DFT results

TiNi2Al [P63/mmc, no. 194] / OFR2 / mean atomic volume 12.9 Å³ per atom
BeHg6Te7 [R3m, no. 160] / DFT-HSE06 / calculated Eg^dir 0.184 eV